First-principles data

BaMgS2(001) (Pnma), 20.7 Å film by r²SCAN+rVV10 -> E_vac − E_CBM 3.39 eV
CaTiN2(100) (Pmmn), 3.6 Å film by optB88-vdW -> E_vac − E_CBM 1.88 eV
GeBi2Se4 (R-3m), two-dimensional (2D) nanosheet, 2 layers by HSE -> E_vac − E_CBM 4.84 eV
Na3Ca2BiO6 (Fddd), (001) surface, 10.0 Å film by LAK -> E_vac − E_CBM 2.29 eV
lead hafnate(110) (C2/m), 14.9 Å film by r²SCAN+rVV10 -> E_vac − E_CBM 2.30 eV
SrN6(010) (Fddd), 14.4 Å film by GGA-PBEsol -> E_vac − E_CBM 2.30 eV
α-cristobalite BeF2 (P41212), (001) surface, 9.9 Å film by HSE12 -> E_vac − E_CBM 1.93 eV
NaMgCuF6(11-20) (P312), 10.3 Å film by r²SCAN+rVV10 (remark: doubtful: the run may have ended in a false, metastable or unconverged electronic or spin state) -> E_vac − E_CBM 7.57 eV